the intermediate in the aqueous oxidation of the Si-Ge bond of SiHF2-GeH3 (a cluster model of SiGe) by HO2⁻, 3 further explicit waters, etchant at 1 mol/L, multistep oxidation; at this point: adduct; B3LYP-D4/C-PCM; Si-Ge distance (bond to the leaving group) 2.414 Å; Si-O distance (new bond) 1.797 Å; angle between the new bond and the bond to the leaving group 86 degrees
the second transition state in the aqueous cleavage of the Si-Ge bond of SiH2(OH)-GeH3 (a cluster model of SiGe) by HF2⁻, 3 further explicit waters, etchant at 1 mol/L, associative path; at this point: Si-Ge breaks; B3LYP-D4/C-PCM; Si-Ge distance (bond to the leaving group) 3.132 Å; magnitude of the imaginary frequency 59 cm-1
aqueous SiH(GeH3)2-GeH3, before any attack on the bond shown by the dash; B3LYP-D4/C-PCM; Si-Ge distance (bond to the leaving group) 2.390 Å
the second transition state in the aqueous oxidation of the Si-Ge bond of Si(GeH3)(OH)2-GeH3 (a cluster model of SiGe) by HOCl, 3 further explicit waters, etchant at 1 mol/L, multistep oxidation; at this point: Ge-O forms, Si-Ge breaks and O-Cl breaks; B3LYP-D4/C-PCM; Si-Ge distance (bond to the leaving group) 2.479 Å; magnitude of the imaginary frequency 259 cm-1
third transition state for cleavage of the Si–Ge bond in the SiGe cluster model SiH(GeH₃)F-GeH₃ by HF₂⁻ in aqueous solution, 3 further explicit waters, etchant at 1 mol/L, associative path; at this point: Si-F forms and H transfer; B3LYP-D4/C-PCM; Si-Ge distance (bond to the leaving group) 4.146 Å; magnitude of the imaginary frequency 170 cm-1; Si-F distance (forming bond) 2.398 Å; angle between the forming bond and the bond to the leaving group 92 degrees
the second transition state in the aqueous cleavage of the Si-Ge bond of SiH2(OH)-Ge(SiH3)3 (a cluster model of SiGe) by water, 3 further explicit waters, in pure water, associative path; at this point: Si-Ge breaks and H transfer; B3LYP-D4/C-PCM; Si-Ge distance (bond to the leaving group) 3.236 Å; magnitude of the imaginary frequency 116 cm-1
the fourth transition state in the aqueous cleavage of the Si-Ge bond of SiH2F-GeH3 (a cluster model of SiGe) by HF2⁻, 3 further explicit waters, etchant at 1 mol/L, associative path; at this point: 2 H transfers; B3LYP-D4/C-PCM; Si-Ge distance (bond to the leaving group) 4.719 Å; magnitude of the imaginary frequency 207 cm-1
first-formed intermediate in the aqueous reaction of OH⁻ with the SiGe model cluster SiH₂F-GeH₃ that breaks the silicon–germanium bond, 3 further explicit waters, etchant at 1 mol/L, associative path; at this point: adduct; B3LYP-D4/C-PCM; Si-Ge distance (bond to the leaving group) 2.409 Å; Si-O distance (new bond) 1.807 Å; angle between the new bond and the bond to the leaving group 95 degrees